Simulation summary

Q: What does r2SCAN with half a core hole give for an O atom (neighbours Zn at 1.96 Å (which has 4 O), Zn at 2.03 Å (4 O), Zn at 2.05 Å (4 O), Zn at 2.10 Å (4 O)) in amorphous gallium zinc oxide with an atomic Ga:Zn ratio of 1:5 (non-defective cell, melt-quench realization 2, spectrum broadened by 1 eV, photon energies calibrated using the experimental ZnO peak) (remark: such values missed their lab check; a learned potential made the glass)?
A: The O K-edge onset energy (σ = 0.25 Mb) is 531.51 eV, the center of mass of the O K-edge XAS spectrum between 528 and 548 eV is 538.58 eV, the location of the 1st of 3 maxima in the O K-edge absorption cross-section is 533.7 eV, the O K-edge NEXAFS peak energy (2nd peak out of 3) is 537.3 eV and the O K-edge absorption peak energy (3rd of 3 peaks) is 547.0 eV.